{"compound": "CsKHI3", "space_group": "#63", "method": "r2SCAN+rVV10", "electrons per atom (filled shells, I 5p)": 5.5, "band centre from the valence band top (filled shells, I 5p) [eV]": -0.92}